Simulation summary

| Crystal | Symmetry | Case | Theory | Remark | Result |
|---|---|---|---|---|---|
| Y3AlTe6 | R-3 | - | HSE06 | - | theoretical direct gap Eg,dir 1.710 eV |
| HfCr2N | Cmmm | - | r2SCAN | - | volume per atom 12 Å^3/atom |
| diaboleite (H4Pb2CuO4Cl2) | - | - | SCAN | - | largest single-site spin moment (m_max) 0.697 Bohr magnetons |
| Sr2ScAuO6 | Fm-3m | - | PBEsol | - | static k value 33 |
| Si3C2Ge | Cm | -0.75% equibiaxial strain in (001) | PBEsol | - | maximum first-shell C–neighbour separation r_max 2.038 Å; strain along the (001) plane normal 0.572 % |
| NbSn2S2Se4 | P3m1 | +1.2% equibiaxial strain in (0001) | rev-vdW-DF2 | - | electronic DOS in a window of about ±0.2 eV centered on the Fermi energy 0.459 states/eV per atom; strain energy Es 2.590 meV per atom; ⟨σ∥⟩ (tension positive) 1.618 GPa |
| GaScO3 | R3m | - | LDA | doubtful: it includes the strain energy of another functional's geometry | E_form -2.8 eV/atom |
| TaMoCo4Al2 | P4/mmm | - | EAM (force field) | - | volume per atom 14 Å^3/atom |
| Ag5Au2 | I4/mmm | -1% equibiaxial strain in (100) | HSE06 | - | volume per atom 17 Å^3/atom |
| In5GaAs2Sb4 | Pm | +1% [010] uniaxial strain, lateral dimensions fixed | PET-OMAD-S (machine-learned potential) | - | strain energy Es 0.628 meV per atom; stress along the uniaxial loading direction (positive for tension) 0.762 GPa |
| PdS2O5 | C2/c | +2.4% equibiaxial strain in (010) | HSE06 | - | theoretical direct gap Eg,dir 2.512 eV |
| HfZrTaSe6 | P3m1 | +1% equibiaxial strain in (0001) | rev-vdW-DF2 | - | electronic DOS in a window of about ±0.2 eV centered on the Fermi energy 0.334 states/eV per atom; strain energy Es 1.848 meV per atom; ⟨σ∥⟩ (tension positive) 1.293 GPa |
| V6GeSn | Pm-3 | under 6 GPa pressure | PBEsol | - | optical reflectance for 589 nm light 55.89 %; RI at 589 nm 3.129; k (589 nm) 3.365; RI at 193 nm 1.752; k (193 nm) 2.033 |
| PbAu2SiSe4 | I222 | - | HSE06 | - | electron effective mass m* 0.50 mₑ |
| Cr2TaNbC4 | Imma | Imma-ordered, unlike-pair fraction 46% | optPBE-vdW | - | magnetic moment per atom 0.4 Bohr magnetons per atom |
| W6Mo3Cr3C7N5 | P1 | +1% equibiaxial strain in (001) | r2SCAN | - | volume per atom 10 Å^3/atom |